* ordered Hf1.5Zr0.5O (Imma): MACE-MPA-0 (machine-learned potential) (remark: doubtful: the cell and its end members may not have kept one structure) energy relative to the composition-weighted average of Zr2O and Hf2O in their P42/mnm forms -1.271 meV/atom